Q: What does DFT (r2SCAN) give for Be on Ga's site next to O on N's site in wurtzite GaN (P63mc) (charge 0, C3v symmetry, local vibrational mode: the 2nd highest of 4, 2-fold degenerate, in a phonon gap) (remark: its lab check passed, but had no case like this)?
A: The isotope shift of the harmonic wavenumber (¹⁸O in place of ¹⁶O at the defect's O) is -19.0 cm-1.

Task: estimate the HSE06 ΔSCF on r²SCAN geometries result for a defect pair of an aluminum atom occupying a zinc lattice site and an indium vacancy in InGaZnO4 (P2/m) (Ga and Zn ordered in rows, charge -2, on the In site with 6 O at 2.15 to 2.21 Å, atom: O with 1 Al at 1.75 Å and 2 In at 2.11 Å, 1.7 Å from the defect) (remark: such values missed their lab check).
Answer: core-level O 1s binding-energy shift (relative to the same site in the perfect crystal) -1.01 eV and core-level O 1s binding-energy shift (relative to the mean over O's sites in the perfect crystal) -1.25 eV

Task: estimate the LAK on r²SCAN geometries result for an O atom (bonded to 3 Ga at 1.83 to 2.05 Å) in a-InGaO (In:Ga = 1:5) (quenched structure 1, no defects) (remark: such values missed their lab check; a learned potential made the glass).
Answer: quadrupole coupling C_Q of ¹⁷O 3.49 MHz

Task: estimate the HSE06-D3(BJ)//r²SCAN+rVV10 result for bis(cyclopentadienyl)dihydridomolybdenum adsorbed on a full inhibitor layer of acetylacetone (enol) (bound by Hacac + OH* → C5H7O2* + H2O; 3.6 per nm²), less one molecule per cell, on a-Al2O3 with a surface OH coverage of 7.2 per nm² (1.11 nm² of surface per supercell) (remark: not checked against measurements; one patch of a glass that a learned potential made; the slab has a lower form).
Answer: molecular adsorption energy (negative if bound) -0.70 eV

Task: estimate the HISS result for a silicon monovacancy near the interface of HfO2 with the (001) face of silicon (1.7 Å into the Si from interface 1, the upper (001) face of Si against HfO2, at a site bonded to 4 Si, Fermi level at the VBM of Si, against Si) (remark: one site in one model; the carrier is trapped on other atoms nearby; not checked against measurements).
Answer: formation energy (charge -2) 6.31 eV

Task: estimate the harmonic transition-state theory on rev-vdW-DF2 result for bond scission in Mo(NH3)Cl5* to give MoCl5* and NH3* on a β-Mo2N(001) slab terminated by Mo and N atoms (remark: this method missed its lab check on barriers; the program warned about an electronic state; only an estimate, as no saddle converged).
Answer: log10 of the backward rate constant in s⁻¹ (300 °C, per site at unit coverages) -8.0

Q: What does rev-vdW-DF2//r²SCAN+rVV10 give for XeF2 on the hydroxylated (001) facet of anatase-phase TiO2 carrying 4.7 terminal OH groups per nm² (associative (non-dissociative) adsorption at 0.78 nm⁻²) (remark: not checked against measurements; the real surface's reconstruction is left out; at best metastable, as a reacted form is lower in r2SCAN+rVV10)?
A: The adsorption energy (negative if bound) is -0.42 eV.

Task: estimate the ωB97M-V/C-PCM//B3LYP-D4 result for aqueous B–O bond breaking by the HF2⁻ ion in borosilicate glass modeled as the cluster [B(OH)F2-OSiH3]⁻ (3 additional explicit water molecules, 1 M etchant, dissociative pathway) (remark: this method missed its lab check; in ωB97M-V/SMD it lies below a neighboring minimum, so is no barrier from that side; continuum solvation is poor at so high a charge).
Answer: Gibbs energy of the first transition state relative to the separated reactants (B-O breaks and H transfer, 25 °C) 93.3 kJ/mol

Task: estimate the r²SCAN+rVV10 result for HfI4 adsorbed on amorphous SiO2 with 4.1 Si-CH3 per nm² (coverage 0.69 per nm², intact) (remark: one small patch, and a learned potential made the glass; at best metastable, as a reacted form is lower in r2SCAN+rVV10).
Answer: deformation energy of the surface 0.41 eV, deformation energy of the adsorbate 1.14 eV, interaction energy of the deformed adsorbate and surface -2.37 eV, nonlocal dispersion term of the adsorption energy -0.62 eV, zero-point energy change on adsorption 0.01 eV and highest harmonic wavenumber of the adsorbate 192 cm-1

Q: What does LAK on r²SCAN geometries give for an O atom (neighbours Ga at 1.80 Å (which has 3 O), In at 2.11 Å (5 O), In at 2.11 Å (5 O); 3.14 Å from the defect) at an O vacancy (charge +1; the missing O was bonded to 3 In and 1 Ga; nearest metals Ga at 1.9 Å, In at 2.3 Å, In at 2.5 Å, In at 2.8 Å and In at 3.5 Å) in amorphous In-Ga-Zn oxide (In:Ga:Zn = 10:1:1) (remark: a learned potential made the glass; this form is never the stable one in HSE06)?
A: The net s spin on the atom (in its PAW sphere) is 0.005 electrons and the net p spin on the atom (in its PAW sphere) is 0.039 electrons.

Task: estimate the r²SCAN+rVV10//rev-vdW-DF2 result for the reaction 53/16 Mo3Si(s) + SiH3N(CH3)2(g) → 19/16 Mo5Si3(s) + 1/4 Si3N4(s) + 2 Mo2C(s) + 9/2 H2(g) (remark: not checked against measurements).
Answer: electronic reaction energy -1.33 eV, reaction free energy with each gas at 1 bar (200 °C) -3.76 eV, reaction free energy with each gas at 1 bar (300 °C) -4.12 eV and reaction free energy with each gas at 1 bar (400 °C) -4.48 eV

Task: estimate the r²SCAN ΔSCF on HSE06 geometries result for an O atom (bonded to 2 Si at 1.63 to 1.64 Å with an angle of 125°; 2.8 Å from the defect's centre; 0.6 Å into the amorphous SiO2 from the interface) at a C dangling bond (backed by three Si) with added F (charge 0; 0.2 Å into the 4H-SiC from the interface) in a stack of SiO2 on 4H-SiC(11-20) (remark: atoms' shifts narrowly missed their lab check; one small model of the interface).
Answer: core-level O 1s binding-energy shift (relative to the same atom without the defect) -0.20 eV